At the WC level, the Li$_{\mathrm{Mg}}$ defect in tetragonal intermetallic CaMgLaAg (P4mm) (1 in 8) shows a DOS within ~0.4 eV of E$_{F}$ of 0.878 states/eV per atom.